Formula & Symmetry & System & Theory & Result \\
\hline
AlBN$_{2}$ & P$\bar{4}$m2 & applied [001]–[100] shear of +4.5% & TPSS & electron effective mass 0.41 m_e \\
MgCd$_{2}$Te$_{3}$ & I$\bar{4}$m2 & - & LDA & volume 33 Å³/atom \\